Simulation summary

K3Ca2RuO6 in C2/m, at 300 K | r2SCAN meta-GGA | median free path ℓ of the phonons that carry heat: 29 nm | median phonon group velocity (heat-carrying modes): 3.3 km/s | median phonon lifetime (heat-carrying modes): 8.9 ps
monoclinic CsS2Sb in P2_1/c, electrons | r2SCAN + SOC | Seebeck coefficient (1e+18 cm⁻³ doping, 300 K): -551 μV/K | Seebeck coefficient (1e+19 cm⁻³ doping, 300 K): -353 μV/K | Seebeck coefficient (1e+20 cm⁻³ doping, 300 K): -161 μV/K | Seebeck coefficient (1e+21 cm⁻³ doping, 300 K): -13 μV/K
Mg2CdZn2Te5 in I-4m2, holes | r2SCAN + SOC | Seebeck coefficient (1e+18 cm⁻³ doping, 900 K): 646 μV/K | Seebeck coefficient (1e+19 cm⁻³ doping, 900 K): 448 μV/K | Seebeck coefficient (1e+20 cm⁻³ doping, 900 K): 256 μV/K | Seebeck coefficient (1e+21 cm⁻³ doping, 900 K): 95 μV/K
CsSb2F7 in C2/c | r2SCAN meta-GGA | mass-specific isochoric heat capacity at 298 K: 0.431 J g⁻¹ K⁻¹